r²SCAN+rVV10 gives the band of the bend of OH bonded to Si (the 2nd highest in wavenumber of 3 such; one mode per cell) at the reacting site after the step O-H* + SiMe2(NMe2)2 → O-SiMe(NMe2)2* + CH4 on α-cristobalite SiO2(101) with a single-silanol density of 4.9 nm⁻² (in-plane cell area of 1.6 nm²) (remark: such values missed their lab check in r2SCAN+rVV10; the product may have lower forms) a harm. freq. of 1030 1/cm and a ν̃_harm with H replaced by ²H of 787 1/cm.

r2SCAN gives N on Si's site in beta-Si3N4 in P63/m (charge -3, C1 symmetry, local vibrational mode: the only one found about its light atoms, in a phonon gap) (remark: its lab check passed, but had no case like this; further local modes may be missing; may lie within the host's longitudinal optical band) a harm. freq. of 776 1/cm and a harmonic frequency ω with nitrogen-15 substituted for the defect's nitrogen-14 atom of 770 1/cm.

RPBE at r²SCAN's lattice predicts that a pair made of a C self-interstitial and B incorporated on the Si sublattice in 4H-silicon carbide in P63mc, no. 186 (4H polytype, charge +1, Cs symmetry, local vibrational mode: the 2nd highest of 5) has a harm. freq. of 1129 1/cm.

r²SCAN+rVV10 predicts that a gain peak (mostly the symmetric B-H stretch of BH2 bonded to two Si) in the infrared difference spectrum (after less before, reacting groups only, field normal to the surface, 20 cm-1 line width) of the step BH3(g) + H* → BH2* + H2(g) (at a surface Si atom) on H-covered Si(001)-2×1 (2.4 nm² cell) (remark: the product may have lower forms) has a harm. freq. of 2464 1/cm.

PBEsol at r²SCAN's lattice gives C on Al's site in α-Al2O3 in R-3c (charge +1, C3 symmetry, local vibrational mode: the 2nd highest of 2, mostly of atoms other than the defect's C) (remark: its lab check passed, but had no case like this) a harm. freq. of 1030 1/cm.

r²SCAN+rVV10 predicts that the band of the Hf-O stretch of OH bonded to Hf (mixed with the motion of the slab's own bonds; one mode per cell) at the reacting site before the step O-H* + ZnEt2 → O-ZnEt* + C2H6 on hydroxylated (-111) surface of monoclinic HfO2 with 2.3 terminal OH/nm² and 2.3 bridging OH/nm² (in-plane cell area of 1.3 nm²) (remark: such values missed their lab check in r2SCAN+rVV10; less sure, as it couples to atoms that were held) has a harm. freq. of 538 1/cm.

rev-vdW-DF2 predicts that the band of the Si-H stretch of SiH3 bonded to Si (one mode per cell) at the reacting site after the step SiH4(g) → SiH3* + H* (at the two atoms of one dimer (bare Si and bare Si)) on clean Si0.5Ge0.5(001)-2×1 (in-plane cell area of 2.5 nm²) (remark: the product may have lower forms) has a harm. freq. of 2134 1/cm.

r²SCAN+rVV10 predicts that the band of the antisymmetric C-H stretch of CH3 bonded to N (the higher in wavenumber of 2 such; 2 modes per cell) at the reacting site after the step N-H* + Hf(NEtMe)4 → N-Hf(NEtMe)3* + HNEtMe on AlN(10-10), with one NH2 on each top Al and one H on each top N (0.9 nm² cell) (remark: noisy force constants; the product may have lower forms) has an intensity-weighted band centre (harmonic) of 3065 1/cm, a fundamental frequency in the Morse oscillator model of 2931 1/cm and a ν̃_harm with H replaced by ²H of 2265 1/cm.